Simulation summary

Calculations on Ba2Pd2Al (Fdd2) with DFT (LDA) (remark: doubtful: it includes the strain energy of another functional's geometry) yield a formation enthalpy of -0.58 eV per atom. With PET-OMat-S (machine-learned potential), we obtain for Ta5Ga2C3 (R-3m) a formation enthalpy of -0.58 eV per atom. With DFT (r2SCAN), we obtain for La2RhAl4Ge2 (I4/mmm) a formation enthalpy of -0.83 eV per atom. Calculations on W8Re (I4/mmm) with DFT (LDA) yield a formation enthalpy of 0.02 eV per atom. With rev-vdW-DF2, we obtain for LaInS3 (Cmc2_1) a formation enthalpy of -1.42 eV per atom. Calculations on Pd3Sn (Fm-3m) with OFR2 yield a formation enthalpy of -0.44 eV per atom. Calculations on BaNi2Si (P6_3/mmc) with MACE-MPA-0 (machine-learned potential) yield a formation enthalpy of -0.43 eV per atom. With SevenNet-0 (machine-learned potential), we obtain for Ge3PO4F3 (R3) (remark: doubtful: it includes the strain energy of another functional's geometry) a formation enthalpy of -1.89 eV per atom. With DFT (LDA), we obtain for Ti4Ni3 (P6/mmm) a formation enthalpy of -0.39 eV per atom. With DFT-PBEsol, we obtain for tetragonal SrCuO2 a formation enthalpy of -1.76 eV per atom. With WC, we obtain for BaSrIn4O8 (P-31m) (remark: doubtful: it includes the strain energy of another functional's geometry) a formation enthalpy of -1.82 eV per atom. Calculations on Mg2SnTe4 (I-42m) with WC yield a formation enthalpy of -0.47 eV per atom.